Relaxed structures from a DFT study of N on Te's site at the Te core of the 30° Shockley partial in CdTe (F-43m)

They can include metastable forms and reference structures, such as a clean host or a free molecule. Learned potentials proposed many of the starting structures, and made any amorphous part.

The defect in the dipole's cell (Cd288NTe287, charge +1), relaxed in r2SCAN:
576
Lattice="24.8616 -22.7179 1.0841 23.4425 22.7179 -1.3517 0 0 18.5481" pbc="T T T"
Cd 33.179 11.856 -0.655
Cd 17.093 11.761 -0.559
Te 17.127 14.625 -0.554
Te 27.875 7.076 -0.456
Cd 22.479 7.977 -0.45
Cd 30.53 8.047 -0.526
Te 22.477 10.828 -0.489
Te 30.519 10.876 -0.545
Cd 25.15 11.788 -0.486
Te 25.177 14.632 -0.457
Cd 19.82 15.557 -0.47
Cd 27.852 15.6 -0.496
Cd 27.93 4.242 -0.362
Te 19.89 18.41 -0.382
Te 27.911 18.438 -0.404
Cd 22.585 19.376 -0.355
Cd 33.454 0.509 -0.153
Te 22.751 -0.455 -0.068
Cd 25.415 0.455 -0.124
Cd 31.078 -3.348 0.093
Te 36.619 -4.205 0.194
Te 20.294 -4.135 0.194
Te 17.773 -8.021 0.342
Cd 36.601 -7.091 0.313
Cd 15.06 -3.247 0.359
Cd 17.735 -0.01 0.482
Cd 12.435 -7.101 0.621
Cd 39.331 -3.382 0.606
Te 9.752 -8.043 0.748
Te 12.431 -4.301 0.707
Cd 7.144 -3.291 0.871
Te 39.592 -0.504 0.922
Te 47.616 -0.495 0.888
Cd 44.962 0.47 0.933
Te 7.269 -0.455 1.029
Cd 4.628 0.508 1.106
Te 4.885 3.339 1.327
Cd 7.598 4.269 1.326
Cd 39.953 4.372 1.328
Te 7.661 7.116 1.437
Te 39.931 7.175 1.411
Cd 10.376 8.001 1.536
Cd 37.22 0.752 1.566
Te 13.159 3.173 1.6
Te 37.25 3.508 1.639
Cd 34.536 8.133 1.632
Cd 13.076 11.791 1.631
Cd 15.85 4.163 1.703
Te 15.773 7.026 1.71
Te 34.549 10.947 1.651
Te 31.898 7.114 1.788
Cd 18.45 7.974 1.799
Te 18.449 10.834 1.764
Te 26.494 10.836 1.829
Cd 21.131 11.773 1.823
Cd 29.16 11.811 1.775
Te 21.165 14.625 1.848
Te 29.186 14.649 1.814
Cd 13.69 0.3 1.949
Te 21.187 3.164 1.899
Cd 31.919 4.29 1.866
Te 23.827 7.008 1.866
Cd 26.486 7.99 1.856
Cd 23.847 15.581 1.864
Cd 26.604 19.4 1.922
Te 29.292 3.289 1.961
Cd 23.836 4.145 1.952
Te 23.919 18.427 1.955
Cd 20.945 0.266 2.111
N 18.928 -0.526 2.228
Te 26.832 -0.495 2.174
Te 34.848 -0.504 2.179
Cd 29.48 0.461 2.158
Cd 24.408 -18.436 2.449
Te 32.483 -4.263 2.426
Te 24.342 -4.238 2.364
Cd 27.01 -3.329 2.356
Cd 18.994 -2.702 2.403
Te 21.725 -19.417 2.519
Te 24.472 -15.599 2.53
Cd 27.16 -14.653 2.504
Te 27.176 -11.812 2.519
Cd 29.86 -10.876 2.534
Te 21.769 -7.999 2.529
Te 29.843 -8.029 2.482
Cd 24.443 -7.062 2.471
Cd 32.532 -7.124 2.54
Cd 35.175 -3.372 2.474
Cd 19.174 -14.606 2.627
Te 35.248 -11.854 2.611
Cd 21.816 -10.826 2.563
Te 37.948 -8.052 2.647
Te 16.512 -4.196 2.597
Te 19.144 -11.787 2.673
Cd 16.485 -7.011 2.666
Cd 13.794 -10.844 2.846
Cd 40.646 -7.154 2.846
Te 13.821 -8.029 2.901
Te 40.702 -4.286 2.924
Cd 43.418 -3.366 3.021
Cd 11.14 -3.296 3.032
Cd 8.415 -7.094 3.068
Te 8.459 -4.264 3.17
Te 43.604 -0.516 3.237
Cd 40.987 0.512 3.248
Te 11.252 -0.478 3.292
Cd 8.654 0.574 3.277
Te 3.33 -0.474 3.439
Cd 0.665 0.482 3.48
Te 41.19 3.317 3.631
Te 8.971 3.37 3.657
Cd 38.59 8.114 3.742
Cd 11.738 4.22 3.793
Cd 17.833 0.293 3.921
Te 11.714 7.069 3.878
Te 35.902 7.209 3.938
Te 17.259 3.157 4.033
Cd 35.848 4.412 3.97
Cd 14.425 7.954 4.022
Te 14.416 10.826 3.963
Cd 33.177 11.857 3.976
Te 19.817 7.054 4.131
Cd 30.524 8.047 4.105
Te 22.483 10.839 4.143
Te 30.517 10.878 4.088
Cd 17.099 11.766 4.077
Cd 25.158 11.795 4.146
Te 17.13 14.628 4.084
Cd 27.862 15.604 4.138
Te 33.276 3.317 4.19
Cd 19.882 4.21 4.18
Te 27.869 7.073 4.174
Cd 22.494 7.991 4.173
Te 25.186 14.64 4.179
Cd 19.823 15.557 4.166
Te 27.926 18.448 4.237
Te 25.259 3.279 4.283
Cd 27.913 4.237 4.265
Te 19.891 18.41 4.253
Cd 22.586 19.374 4.277
Te 15.111 -0.492 4.403
Te 22.728 -0.482 4.37
Cd 25.39 0.443 4.44
Te 30.845 -0.509 4.492
Cd 33.459 0.509 4.489
Te 20.284 -4.172 4.64
Cd 28.426 -18.443 4.74
Te 28.403 -4.26 4.683
Cd 22.959 -3.289 4.684
Cd 31.081 -3.347 4.729
Te 25.731 -19.4 4.761
Cd 20.433 -18.43 4.846
Te 28.498 -15.602 4.821
Cd 31.192 -14.664 4.842
Cd 25.829 -10.864 4.834
Te 25.796 -8.027 4.79
Cd 28.474 -7.1 4.795
Cd 20.412 -6.994 4.821
Te 36.617 -4.21 4.83
Te 20.471 -15.602 4.936
Cd 23.15 -14.635 4.852
Te 23.147 -11.801 4.876
Te 31.215 -11.815 4.856
Cd 33.916 -10.914 4.934
Te 33.913 -8.045 4.867
Cd 36.598 -7.097 4.95
Cd 15.079 -3.27 4.854
Cd 17.803 -10.832 4.996
Te 17.767 -8.011 4.995
Te 15.13 -11.791 5.155
Cd 12.444 -7.144 5.22
Cd 39.328 -3.386 5.243
Te 12.471 -4.327 5.296
Te 9.751 -8.037 5.377
Cd 7.166 -3.33 5.509
Te 47.612 -0.498 5.514
Te 39.592 -0.507 5.558
Cd 12.704 0.412 5.588
Cd 44.958 0.47 5.565
Te 7.405 -0.465 5.664
Cd 4.708 0.479 5.748
Te 4.917 3.319 5.971
Cd 7.617 4.279 5.971
Cd 39.952 4.373 5.965
Te 39.93 7.176 6.047
Te 13.058 3.212 6.135
Te 7.67 7.116 6.09
Cd 37.224 0.754 6.204
Cd 10.395 7.966 6.222
Te 37.249 3.509 6.275
Cd 15.808 4.024 6.282
Te 15.76 6.926 6.337
Cd 34.527 8.114 6.265
Te 34.531 10.928 6.284
Cd 13.074 11.788 6.269
Te 31.887 7.104 6.419
Cd 18.419 7.944 6.433
Te 18.438 10.806 6.4
Cd 29.177 11.833 6.41
Te 29.206 14.672 6.449
Te 21.235 3.265 6.548
Cd 31.91 4.28 6.498
Te 23.851 7.063 6.503
Cd 26.518 8.02 6.492
Te 26.508 10.861 6.464
Cd 21.121 11.756 6.458
Te 21.159 14.611 6.483
Cd 23.841 15.572 6.499
Te 18.813 -0.527 6.636
Te 29.281 3.284 6.589
Cd 23.895 4.219 6.593
Te 23.911 18.419 6.588
Cd 26.59 19.397 6.559
Cd 21.483 0.413 6.735
Te 26.792 -0.491 6.779
Te 34.853 -0.506 6.818
Cd 29.45 0.454 6.783
Te 24.354 -4.253 6.986
Cd 19.033 -3.341 7.034
Cd 27.023 -3.319 6.986
Cd 24.408 -18.438 7.083
Cd 27.156 -14.652 7.136
Te 21.757 -7.993 7.141
Te 29.845 -8.031 7.118
Cd 24.44 -7.085 7.105
Te 32.484 -4.263 7.062
Cd 35.177 -3.375 7.112
Te 21.725 -19.418 7.155
Te 24.47 -15.602 7.165
Te 27.173 -11.812 7.153
Cd 29.857 -10.878 7.166
Cd 21.814 -10.822 7.191
Cd 32.532 -7.123 7.171
Te 16.341 -4.235 7.248
Cd 19.174 -14.609 7.262
Te 35.253 -11.881 7.265
Te 19.143 -11.789 7.304
Te 37.947 -8.056 7.285
Cd 16.417 -7.052 7.308
Cd 13.776 -10.872 7.485
Te 13.762 -8.056 7.549
Cd 40.645 -7.156 7.484
Te 40.701 -4.288 7.561
Cd 8.439 -7.07 7.706
Cd 11.259 -3.4 7.666
Cd 43.417 -3.366 7.656
Te 8.524 -4.227 7.806
Te 43.603 -0.516 7.872
Cd 40.986 0.51 7.884
Te 3.326 -0.476 8.047
Te 11.808 -0.596 8.068
Cd 0.66 0.485 8.098
Cd 8.265 0.675 8.07
Te 9.008 3.343 8.314
Te 41.189 3.315 8.267
Cd 38.584 8.105 8.379
Cd 11.832 4.057 8.536
Te 11.727 6.946 8.542
Cd 35.844 4.406 8.607
Te 35.896 7.203 8.575
Cd 14.415 7.918 8.639
Te 14.412 10.794 8.591
Cd 33.162 11.822 8.613
Cd 30.525 8.035 8.743
Te 30.5 10.863 8.726
Cd 17.093 11.753 8.711
Te 17.126 14.616 8.718
Te 17.146 3.285 8.763
Te 33.27 3.314 8.823
Cd 19.868 4.214 8.841
Te 19.804 7.054 8.77
Te 27.868 7.072 8.814
Cd 22.489 7.99 8.815
Te 22.476 10.837 8.781
Cd 25.153 11.789 8.784
Te 25.177 14.633 8.814
Cd 19.819 15.552 8.8
Cd 27.854 15.593 8.775
Te 25.275 3.285 8.921
Cd 27.93 4.239 8.905
Te 19.888 18.406 8.888
Te 27.909 18.436 8.866
Cd 22.583 19.374 8.912
Cd 17.841 0.594 8.977
Te 14.425 -0.64 9.056
Te 22.799 -0.487 9.108
Te 30.834 -0.511 9.115
Cd 25.464 0.454 9.108
Cd 33.449 0.506 9.118
Te 28.401 -4.26 9.316
Cd 23.02 -3.313 9.307
Te 25.731 -19.398 9.396
Cd 28.425 -18.444 9.37
Te 25.796 -8.031 9.426
Cd 28.475 -7.103 9.428
Te 20.354 -4.259 9.374
Cd 31.081 -3.349 9.365
Cd 20.433 -18.433 9.481
Te 28.49 -15.603 9.452
Cd 31.176 -14.651 9.481
Cd 23.149 -14.634 9.487
Te 23.143 -11.8 9.508
Te 31.21 -11.806 9.491
Cd 25.827 -10.869 9.472
Te 33.911 -8.034 9.503
Cd 20.429 -7.091 9.488
Te 36.617 -4.211 9.469
Te 20.471 -15.604 9.571
Cd 17.796 -10.851 9.629
Cd 33.909 -10.897 9.562
Te 17.756 -8.029 9.617
Cd 36.6 -7.098 9.589
Cd 14.923 -3.441 9.587
Te 15.121 -11.799 9.795
Cd 12.398 -7.218 9.896
Cd 39.328 -3.385 9.881
Te 9.705 -8.076 10.024
Te 12.323 -4.405 10.061
Cd 7.154 -3.364 10.137
Te 47.615 -0.497 10.139
Te 39.587 -0.506 10.195
Cd 44.961 0.47 10.197
Te 7.289 -0.506 10.379
Cd 4.624 0.489 10.395
Te 4.904 3.322 10.601
Cd 7.605 4.278 10.636
Cd 39.948 4.367 10.601
Te 7.666 7.119 10.709
Te 39.926 7.169 10.684
Cd 37.214 0.747 10.838
Cd 10.386 7.988 10.826
Te 13.141 3.186 10.943
Te 37.245 3.503 10.912
Cd 34.529 8.111 10.906
Te 34.528 10.923 10.924
Cd 13.083 11.774 10.902
Te 15.772 7.029 11
Te 18.446 10.832 11.04
Cd 15.805 4.176 11.132
Cd 31.917 4.281 11.139
Te 23.841 7.058 11.143
Te 31.89 7.103 11.059
Cd 18.456 7.976 11.093
Cd 26.51 8.009 11.132
Te 26.493 10.848 11.104
Cd 21.129 11.773 11.098
Cd 29.162 11.808 11.054
Te 21.16 14.624 11.12
Te 29.169 14.642 11.093
Cd 23.844 15.578 11.138
Te 21.228 3.282 11.191
Te 29.289 3.285 11.231
Cd 23.906 4.214 11.229
Te 23.909 18.424 11.223
Cd 26.593 19.398 11.201
Te 18.702 -0.479 11.449
Te 26.831 -0.494 11.438
Cd 21.405 0.444 11.402
Cd 29.485 0.457 11.428
Te 34.84 -0.507 11.452
Cd 13.571 0.385 11.534
Te 24.365 -4.257 11.637
Cd 27.035 -3.326 11.629
Cd 24.407 -18.431 11.719
Cd 24.448 -7.09 11.745
Te 32.479 -4.264 11.701
Cd 35.172 -3.374 11.748
Cd 18.988 -3.323 11.668
Te 21.725 -19.417 11.791
Te 24.467 -15.594 11.804
Cd 27.156 -14.652 11.774
Te 27.17 -11.811 11.793
Cd 21.819 -10.852 11.84
Cd 29.856 -10.876 11.808
Te 21.773 -8.023 11.811
Te 29.839 -8.029 11.758
Cd 32.529 -7.125 11.813
Cd 19.17 -14.617 11.898
Te 35.252 -11.867 11.884
Te 19.142 -11.798 11.937
Te 37.95 -8.066 11.919
Cd 16.416 -7.1 11.945
Te 16.337 -4.275 11.884
Cd 13.774 -10.888 12.135
Cd 40.646 -7.16 12.119
Te 13.759 -8.074 12.208
Te 40.702 -4.291 12.197
Cd 43.418 -3.369 12.292
Cd 8.4 -7.12 12.365
Cd 11.077 -3.304 12.404
Te 8.415 -4.292 12.469
Te 43.603 -0.517 12.504
Cd 40.986 0.51 12.519
Te 3.3 -0.476 12.707
Te 11.152 -0.504 12.713
Cd 0.64 0.484 12.738
Cd 8.583 0.589 12.694
Te 41.188 3.315 12.904
Te 8.963 3.382 12.961
Cd 38.587 8.098 13.02
Cd 11.732 4.217 13.191
Cd 35.846 4.404 13.246
Te 11.713 7.066 13.172
Te 35.897 7.2 13.215
Te 14.417 10.822 13.242
Cd 14.424 7.949 13.33
Cd 33.175 11.844 13.256
Te 19.817 7.068 13.423
Cd 30.53 8.042 13.382
Te 22.478 10.848 13.421
Te 30.514 10.871 13.365
Cd 17.099 11.765 13.358
Cd 25.154 11.796 13.426
Te 17.129 14.626 13.358
Cd 19.823 15.556 13.442
Cd 27.849 15.6 13.422
Te 17.233 3.286 13.456
Te 33.272 3.313 13.465
Cd 19.913 4.225 13.533
Cd 27.931 4.241 13.542
Te 27.874 7.075 13.451
Cd 22.495 8.004 13.462
Te 25.173 14.638 13.455
Te 19.889 18.409 13.526
Te 27.895 18.438 13.513
Te 25.276 3.289 13.56
Cd 22.584 19.374 13.55
Te 22.796 -0.481 13.724
Cd 25.46 0.458 13.74
Te 30.835 -0.508 13.772
Cd 33.452 0.506 13.765
Cd 22.997 -3.309 13.944
Te 14.933 -0.51 13.875
Te 25.727 -19.399 14.029
Cd 28.423 -18.44 14.01
Te 28.4 -4.256 13.965
Te 20.33 -4.239 14.005
Cd 31.081 -3.346 14.005
Cd 17.556 0.5 13.952
Cd 20.431 -18.431 14.117
Te 28.496 -15.599 14.086
Cd 31.192 -14.665 14.124
Cd 23.147 -14.628 14.131
Te 31.214 -11.815 14.126
Cd 25.825 -10.864 14.112
Te 25.792 -8.026 14.075
Te 33.913 -8.045 14.137
Cd 20.424 -7.067 14.13
Cd 28.471 -7.099 14.072
Te 36.618 -4.211 14.102
Te 20.47 -15.602 14.209
Te 23.14 -11.793 14.168
Cd 33.916 -10.913 14.204
Cd 36.599 -7.098 14.218
Cd 15.031 -3.318 14.243
Cd 17.801 -10.86 14.266
Te 17.764 -8.041 14.253
Te 15.126 -11.808 14.439
Cd 12.416 -7.122 14.539
Cd 39.329 -3.386 14.516
Te 9.736 -8.054 14.667
Te 12.404 -4.311 14.661
Cd 7.126 -3.297 14.802
Te 39.595 -0.507 14.833
Te 47.603 -0.496 14.781
Cd 44.95 0.47 14.835
Te 7.268 -0.462 14.972
Cd 4.627 0.508 15.045
Cd 12.52 0.33 15.188
Te 4.892 3.339 15.245
Cd 39.954 4.37 15.241
Cd 7.609 4.27 15.302
Te 39.934 7.172 15.325
Te 7.665 7.116 15.364
Cd 37.225 0.752 15.479
Te 13.065 3.18 15.473
Cd 10.386 7.978 15.515
Cd 34.528 8.113 15.544
Cd 13.071 11.798 15.543
Te 37.25 3.508 15.552
Te 34.532 10.925 15.564
Te 15.749 6.943 15.651
Te 31.888 7.103 15.699
Cd 18.411 7.945 15.736
Te 18.436 10.809 15.68
Te 26.504 10.857 15.742
Cd 21.117 11.757 15.742
Cd 29.172 11.818 15.69
Te 29.185 14.651 15.729
Cd 15.812 4.04 15.815
Cd 31.913 4.28 15.777
Te 23.857 7.072 15.781
Cd 26.523 8.019 15.771
Te 21.154 14.611 15.761
Cd 23.835 15.572 15.779
Cd 26.58 19.395 15.842
Te 21.261 3.283 15.859
Te 29.284 3.285 15.871
Cd 23.912 4.231 15.876
Te 23.899 18.419 15.866
Te 26.79 -0.484 16.097
Te 34.852 -0.505 16.091
Cd 21.506 0.437 16.082
Cd 29.45 0.455 16.073
Te 32.483 -4.261 16.337
Te 24.346 -4.241 16.278
Cd 19.022 -3.277 16.344
Cd 27.017 -3.314 16.27
Te 18.859 -0.456 16.276
Te 21.721 -19.417 16.427
Cd 24.404 -18.435 16.352
Te 24.471 -15.599 16.438
Cd 27.158 -14.65 16.407
Te 27.173 -11.809 16.428
Cd 29.859 -10.877 16.439
Te 29.845 -8.03 16.392
Cd 24.433 -7.074 16.389
Cd 32.532 -7.121 16.442
Cd 35.176 -3.374 16.384
Cd 19.177 -14.609 16.539
Te 35.25 -11.869 16.536
Cd 21.81 -10.803 16.49
Te 21.748 -7.972 16.478
Te 16.377 -4.278 16.535
Te 19.146 -11.79 16.581
Te 37.948 -8.047 16.556
Cd 16.425 -7.079 16.575
Cd 13.773 -10.868 16.765
Te 13.766 -8.057 16.832
Cd 40.647 -7.153 16.758
Te 40.704 -4.285 16.835
Cd 43.421 -3.365 16.931
Cd 8.412 -7.09 16.996
Cd 11.106 -3.23 16.976
Te 8.446 -4.269 17.091
Te 43.609 -0.515 17.149
Cd 40.991 0.51 17.16
Te 3.282 -0.479 17.341
Cd 8.726 0.423 17.265
Cd 0.629 0.486 17.379
Te 11.321 -0.509 17.522
Te 41.192 3.315 17.543
Te 8.957 3.282 17.594
Cd 38.589 8.111 17.654
Cd 11.727 4.049 17.81
Te 11.72 6.96 17.817
Cd 35.847 4.411 17.883
Te 35.901 7.208 17.853
Cd 14.395 7.95 17.932
Te 14.407 10.823 17.869
Te 19.807 7.032 18.046
Te 17.223 3.032 18.079
Te 33.274 3.317 18.102
Te 25.279 3.287 18.202
Cd 19.786 4.175 18.15
Te 15.105 -0.538 18.285
Te 30.84 -0.51 18.398
Cd 28.408 -18.433 18.644
Te 28.398 -4.259 18.596
Cd 22.971 -3.276 18.577
Te 25.716 -19.398 18.668
Te 28.488 -15.593 18.726
Cd 25.831 -10.862 18.749
Te 25.796 -8.025 18.705
Cd 28.474 -7.101 18.703
Cd 20.435 -18.429 18.757
Te 20.474 -15.6 18.849
Cd 31.18 -14.65 18.756
Cd 23.153 -14.633 18.764
Te 23.147 -11.798 18.791
Te 31.211 -11.803 18.764
Cd 33.908 -10.888 18.835
Te 33.912 -8.027 18.775
Cd 20.402 -6.96 18.803
Cd 17.808 -10.838 18.908
Te 15.133 -11.794 19.067
